Simulation summary

With r2SCAN+rVV10, we obtain for BaH2Br4 (Fdd2) an absolute value of the nuclear quadrupole coupling constant of hydrogen of 0.052 MHz and a frequency of the uppermost H NQR line of 0.039 MHz.